perturbation theory (r2SCAN) predicts that Ag3Ge5P6 (I-43m, cubic) (temperature: 900, bands: hse06, carriers: electrons, doping: 19) has a high-frequency dielectric constant used as input to AMSET of 15.9.

perturbation theory (r2SCAN) gives KAg3Sn4Si6As12 (R3m) (temperature: 300, bands: hse06, carriers: holes, doping: 19) a high-frequency dielectric constant used as input to AMSET of 14.2.

perturbation theory (r2SCAN) gives chalcopyrite ZnSiSb2 (temperature: 300, bands: hse06, carriers: electrons, doping: 19) a high-frequency dielectric constant used as input to AMSET of 14.4.

perturbation theory (r2SCAN) gives In4S3 (C2/m, monoclinic) (temperature: 900, bands: hse06, carriers: holes, doping: 19) a high-frequency dielectric constant used as input to AMSET of 6.3.

perturbation theory (r2SCAN) predicts that AuAgAs2Te2 (P-1, triclinic) has a high-frequency dielectric constant used as input to AMSET of 30.1.

perturbation theory (r2SCAN) gives WSnO4 (Pnna, orthorhombic) a high-frequency dielectric constant used as input to AMSET of 6.4.

perturbation theory (r2SCAN) predicts that ordered Mg0.125Cd0.875Te2 (P-1, triclinic) (temperature: 900, bands: hse06, carriers: electrons, doping: 19) has a high-frequency dielectric constant used as input to AMSET of 12.0.

perturbation theory (r2SCAN) predicts that CuScOSe (P4/nmm) (temperature: 600, bands: hse06, carriers: holes, doping: 21) has a high-frequency dielectric constant used as input to AMSET of 8.6.

perturbation theory (r2SCAN) gives Ag2SiTe3 (Cc, monoclinic) (temperature: 600, bands: hse06, carriers: holes, doping: 19) a high-frequency dielectric constant used as input to AMSET of 10.9.

perturbation theory (r2SCAN) gives SnPbCuRh2Zr2Li (R3m, rhombohedral) (temperature: 600, bands: hse06, carriers: holes, doping: 19) a high-frequency dielectric constant used as input to AMSET of 23.7.

perturbation theory (r2SCAN) predicts that Sn5AuAg2P6 (I-42m, tetragonal) (temperature: 900, bands: hse06, carriers: electrons, doping: 19) has a high-frequency dielectric constant used as input to AMSET of 17.4.

perturbation theory (r2SCAN) gives Sn4AlInNa2 (P21, monoclinic) (temperature: 900, bands: hse06, carriers: electrons, doping: 19) a high-frequency dielectric constant used as input to AMSET of 19.2.

perturbation theory (r2SCAN) gives LaLi6Sb3 (R-3m, rhombohedral) (temperature: 900, bands: hse06, carriers: electrons, doping: 19) a high-frequency dielectric constant used as input to AMSET of 11.4.

perturbation theory (r2SCAN) predicts that GaBa3N3 (P21/c, monoclinic) (temperature: 900, bands: hse06, carriers: electrons, doping: 19) has a high-frequency dielectric constant used as input to AMSET of 7.2.

perturbation theory (r2SCAN) predicts that Pd2BaO3 (I41/amd, tetragonal) (temperature: 900, bands: hse06, carriers: electrons, doping: 19) has a high-frequency dielectric constant used as input to AMSET of 6.5.

perturbation theory (r2SCAN) gives Pb2HfSe4 (Pbam) (temperature: 900, bands: hse06, carriers: electrons, doping: 19) a high-frequency dielectric constant used as input to AMSET of 10.4.

perturbation theory (r2SCAN) gives CsSnSb (P63mc) (temperature: 600, bands: hse06, carriers: electrons, doping: 19) a high-frequency dielectric constant used as input to AMSET of 9.9.

perturbation theory (r2SCAN) predicts that MgPo (P63mc, hexagonal) has a high-frequency dielectric constant used as input to AMSET of 6.0.

perturbation theory (r2SCAN) gives CuAgAsP3 (P21) (temperature: 600, bands: hse06, carriers: holes, doping: 19) a high-frequency dielectric constant used as input to AMSET of 14.7.

perturbation theory (r2SCAN) gives ZrBr2 (R-3m, rhombohedral) (temperature: 600, bands: hse06, carriers: electrons, doping: 19) a high-frequency dielectric constant used as input to AMSET of 9.6.

perturbation theory (r2SCAN) predicts that InScAg2Te4 (I-42m, tetragonal) (temperature: 300, bands: hse06, carriers: holes, doping: 19) has a high-frequency dielectric constant used as input to AMSET of 8.2.

perturbation theory (r2SCAN) gives AlYLa2Te6 (Cmc21, orthorhombic) (temperature: 900, bands: hse06, carriers: holes, doping: 19) a high-frequency dielectric constant used as input to AMSET of 8.1.

perturbation theory (r2SCAN) gives CdTl2SiTe4 (I-42m, tetragonal) (temperature: 600, bands: hse06, carriers: electrons, doping: 19) a high-frequency dielectric constant used as input to AMSET of 10.6.

perturbation theory (r2SCAN) gives SnHgLi2Te4 (I-42m, tetragonal) (temperature: 600, bands: hse06, carriers: electrons, doping: 19) a high-frequency dielectric constant used as input to AMSET of 8.2.